DFT results

* amorphous Al3O3N network, reaction Al-O + H2O → Al-OH + H-O of one molecule with one Al-O bond, O bound to 3 Al is displaced from Al with 2 O and 2 N ligands, at a single representative 1.79 Å bond forming Al–O–Al angles of 89° and 131°: transition-state theory on r2SCAN+rVV10 (remark: not checked against measurements; a learned potential made the glass; other bonds change too; the search is unsure in glasses with a metal; includes the molecule's move from another atom, where it may react more easily; rough, as the saddle's unstable mode wasn't resolved; the attacked bond doesn't fully break; no tunnelling or back reaction) log10 of the rate constant in s⁻¹ (once the molecule is beside the bond, 400 °C) 8.4, log10 of the rate constant in s⁻¹ (once the molecule is beside the bond, 900 °C) 10.3
* beta-silicon nitride (P6_3/m, #176), pair made of a germanium-for-silicon substitution and a nitrogen monovacancy, 3-fold Si-coordinated N site, mean distance 1.74 Å, total magnetic moment 1 μB for q = -2 and 0 μB for q = -3, metastable configuration for q = -2: HISS (remark: it has rearranged away from the named sites; this method missed its lab check) transition level above valence band (-2/-3) 4.60 eV, transition level below conduction band (-2/-3) 2.02 eV
* F on O's site in amorphous InGaZnO4 of low density (5.53 g/cm³), at an O site originally bonded to Ga at 1.86 Å, Zn at 1.96 Å, In at 2.11 Å, Fermi level at the conduction band minimum, against ½F2 and ½O2: HSE06 (relaxed in HSE06) (remark: a learned potential made the glass; not checked against measurements; one site in one model) formation energy (charge +1) -0.78 eV
* amorphous Ga-Zn-O with Ga:Zn = 5:1, Ga atom (bonded to 4 O; 2.86 Å from the defect) at an O vacancy holding one H (charge -1; as H on metal; the missing O was bonded to 2 Ga and 1 Zn; nearest metals Ga at 1.2 Å, Ga at 1.8 Å, Zn at 2.5 Å, Ga at 3.3 Å and Ga at 3.3 Å): LAK on r2SCAN geometries (remark: such values missed their lab check; a learned potential made the glass; metals trap two of the electrons, and in HSE06 such forms are almost never as stable as charge +1) quadrupole coupling C_Q of ⁷¹Ga 28.3 MHz
* gas-phase dissociation GeMe3Et → GeMe3 + C2H5: ωB97M-V//ωB97X-D3(BJ) (remark: not checked against measurements) bond dissociation energy at 0 K 3.27 eV
* otherwise hydrogen-covered silicon (001)-(2×1) surface, reaction CH3* + H* → CH4(g) (recombinative desorption) at neighbouring atoms of two dimers in one row (Si-CH3 and Si-H), periodic surface cell, 2.36 nm²: ωB97M-V//r2SCAN+rVV10 (remark: not checked against measurements; a state with two lone dangling bonds may have a lower, spin-polarized form) reaction energy (to the separated products) 2.48 eV, reaction energy (to the adsorbed products, before desorption) 2.36 eV, desorption energy of the gaseous product 0.12 eV
* gaseous SnCl3(OH), name: trichloro(hydroxo)tin: r2SCAN-D4//ωB97X-D3(BJ) (remark: not checked against measurements) vertical ionization energy 11.11 eV, adiabatic ionization energy 10.76 eV, vertical electron affinity 1.03 eV, adiabatic electron affinity 2.39 eV, anion vertical detachment energy 3.60 eV
* amorphous In-Ga-O with In:Ga = 2:1, In atom (bonded to 5 O; to 6 O without the defect; 2.60 Å from the defect) at an O vacancy holding one H (charge +1; as H on metal; the missing O was bonded to 3 In and 1 Ga; nearest metals In at 2.1 Å, Ga at 2.1 Å, In at 2.4 Å, In at 2.6 Å and In at 3.3 Å): r²SCAN (remark: not checked against measurements; a learned potential made the glass; without the cell's charged background, about 0.2 eV higher per unit of positive charge; with the core hole its sign may differ) initial-state In 1s binding-energy shift (relative to its element's mean in the defect-free film) 0.19 eV, initial-state In 1s binding-energy shift (relative to the same atom without the defect) -0.03 eV
* loss of one CH3CH(CH2)CH3 ligand from Ti(CH3CH(CH2)CH3)Br3* to form TiBr3* and CH3CH(CH2)CH3* on aluminum-terminated Al3Ti(110): rev-vdW-DF2 Ti-C distance in the transition state (breaking bond) 3.10 Å, magnitude of the transition state's imaginary frequency (rigid slab) 48 cm-1, net Bader charge on the adsorbate in the transition state -1.63 e, zero-point correction to the forward barrier -0.01 eV
* HI* + O* → OH* + I* on CoAl (110), mixed Al–Co terminated surface: RPBE//rev-vdW-DF2 (remark: not checked against measurements) reaction energy (each species adsorbed separately) -1.51 eV
* cassiterite (tin dioxide), aluminum-for-tin substitution, 1×10²⁰ cm⁻³ of defects in the -1 charge state, neglecting phonon-carrier scattering: PBEsol (partly with r2SCAN force constants) + T-matrix and Boltzmann transport (remark: the same calculation in r2SCAN missed its lab check on dopants that give free carriers; the defect's scattering is probably a little low) mean phonon-defect scattering rate from the force-constant change alone (1.5 THz) 0.45 ns⁻¹, mean phonon-defect scattering rate from the force-constant change alone (2 THz) 1.5 ns⁻¹, mean phonon-defect scattering rate from the force-constant change alone (3 THz) 15 ns⁻¹, mean phonon-defect scattering rate from the force-constant change alone (4 THz) 40 ns⁻¹, mean phonon-defect scattering rate from the force-constant change alone (6 THz) 37 ns⁻¹, mean phonon-defect scattering rate from the force-constant change alone (8 THz) 96 ns⁻¹
* WCl5 adsorbed on bare monoclinic HfO2(-111), coverage 0.76 per nm², intact: r2SCAN+rVV10 net Bader charge on the adsorbate -0.35 e, vacuum level shift on adsorption 0.76 eV, magnitude of the adsorbate's Hirshfeld spin moment 1.00 μB
* a-SiO2 with Si-CH3 species at an areal density of 4.1 nm⁻², etch step (*O)3Si(CH3) + H2O(g) → (*O)3Si(OH) + CH4(g) (H2O replacing CH3), at the Si atom initially coordinated to three O at 1.62, 1.64 and 1.67 Å and one C at 1.85 Å, breaking the 1.85 Å bond, 1.45 nm² supercell: r2SCAN+rVV10 (remark: one patch of a glass that a learned potential made; one site of one small amorphous model; charges from the smooth valence density) Bader charge of the reacting Si atom at the transition state 3.15 e, Bader charge of the reacting C atom at the transition state -0.57 e, Bader charge of the reacting O atom at the transition state -1.35 e, Bader charge of the reacting H atom at the transition state 0.47 e
* Nb–OH bond cleavage in gas-phase Nb(OH): PBE0-D3(BJ)//ωB97X-D3(BJ) (remark: not checked against measurements) bond dissociation energy at 0 K 4.58 eV
* polar orthorhombic (Pca21) Hf0.5Zr0.5O2 with Zn on 3.12% of the cation sites and compensating vacancies on 1.56% of the O sites, stress-free, one quasi-random Zr16Hf15ZnO63 cell, uniform polarization reversal with the polar and spacer layers swapping roles: r2SCAN+rVV10 (remark: another path to the same state is lower) volume per cation site (at the transition state) 35.75 Å³, calculated band gap (at the transition state) 4.00 eV
* the reaction MoO2(acac)2(g) + 4 NH3(g) → Mo(s) + 4 HCN(g) + 6 CO(g) + 11 H2(g), acac: acetylacetonate: ωB97M-V with measured sublimation enthalpies (remark: this method missed its lab check) reaction enthalpy at 298 K 13.43 eV